crystal & system & theory & remark & result \\
\hline
solid Ca(diglyme)(C2H12B2N)2 (C2H12B2N has SMILES [BH3-][N+]([BH3-])(C)C) & molecular crystal, space group Pnma, Z = 4 & PBE0-D4//rev-vdW-DF2 & the same calculation in rev-vdW-DF2 missed its lab check on differences between like compounds & static sublimation energy without vibrational contributions 125.8 kJ/mol; ΔH_sub(298 K) estimated as ΔE_static − 2RT 120.8 kJ/mol; D4 London dispersion contribution to the sublimation energy (no vibrations) 105.5 kJ/mol \\
MoO2(C2H4)F* fragmentation step giving MoO2F* + C2H4* on an Mo(110) slab & - & harmonic transition-state theory on r²SCAN+rVV10//rev-vdW-DF2 & the same calculation in rev-vdW-DF2 missed its lab check on barriers & log10(k_f/s⁻¹) at 200 °C 7.2; log10(k_f/s⁻¹) at 300 °C 8.4; log10(k_f/s⁻¹) at 400 °C 9.1; log10 k_b (s⁻¹ per site, unit coverages) at 300 °C 5.5 \\
clean (-111) surface of monoclinic HfO2 & ordered monolayer of the thiol C11H24OS (R-SH → RS* + H*, R = 11-hydroxyundecyl, H* on a surface anion), surface density 2.29 molecules per nm², 1 in each cell & r²SCAN+rVV10 on rev-vdW-DF2 geometries & this kind of calculation missed its lab check; such changes were mostly too negative & change in work function after coating, taken as the vacuum-level step with band bending neglected -1.37 eV \\
GaAs (F-43m) with S on 3.7% of the As sites (8.1×10²⁰ cm⁻³) & periodic array of neutral dopants, at the undoped r2SCAN lattice, no spin-orbit coupling & HSE06 on r²SCAN geometries & this method missed its lab check; the Fermi level is uncertain; the sampled k-points may miss some valleys & Fermi level position above the VBM 2.052 eV; blue shift of the absorption edge 0.781 eV \\